DFT results

SevenNet-l3i5 (machine-learned potential) predicts that MnAg (space group Pm-3m) (remark: not the ground state) has a cell volume per atom of 16.5 Å^3/atom.

PBE+D3(BJ) gives CuPt-ordered GaAlAs2 (space group R3m) (ε_biax = +2% in the (0001) plane) a calculated E_g (direct) of 0.435 eV.